First-principles data

crystal	system	theory	remark	initial-state chemical shift of the O 1s binding energy from its mean in the defect-free film [eV]	initial-state O 1s core-level shift (CLS) from the same atom's binding energy in the pristine structure [eV]
underdense amorphous InGaZnO4 of density 5.53 g/cm³	O atom (bonded to 1 In, 1 Ga and 1 Zn; 3.19 Å from the defect) at interstitial H (charge +1; as a hydroxyl; nearest metals Zn at 2.5 Å, In at 2.6 Å, In at 2.6 Å, In at 2.7 Å and Ga at 2.9 Å)	r²SCAN	not checked against measurements; a learned potential made the glass; without the cell's charged background, about 0.2 eV higher per unit of positive charge; with the core hole its sign may differ	-0.22	-0.04